1. theta-aluminium oxide (#12), V_{Al}–N_{O} pair, charge 0, spin 1, on the Al site with 4 O at a mean 1.77 Å and the O site with 3 Al at a mean 1.83 Å, about Cs symmetry: HSE06 net spin on all the Al atoms 0.06 electrons, net spin on all the N atoms 1.41 electrons, net spin on all the O atoms 0.54 electrons
2. wurtzite aluminium nitride, S_{N}–Hf_{Al} pair, net charge +1, electron spin 1/2, roughly Cs local symmetry: HSE06 net spin on all the Al atoms 0.21 electrons, net spin on all the Hf atoms 0.51 electrons, net spin on all the N atoms 0.20 electrons, net spin on all the S atoms 0.08 electrons
3. monoclinic hafnium dioxide, Al_{Hf}–Al_{Hf} pair, spin-1/2 center with charge -1 and roughly C1 symmetry: HSE06 (remark: this charge is never the stable one) net spin on all the Al atoms -0.01 electrons, net spin on all the Hf atoms -0.01 electrons, net spin on all the O atoms 1.02 electrons
4. hafnon (hafnium orthosilicate), La_{Hf}–Al_{Si} pair, spin-1/2 center with charge -1 and roughly C1 symmetry: PBEsol on HSE06 geometries net spin on all the Al atoms -0.01 electrons, net spin on all the Hf atoms -0.01 electrons, net spin on all the La atoms 0.01 electrons, net spin on all the O atoms 1.01 electrons, net spin on all the Si atoms 0.00 electrons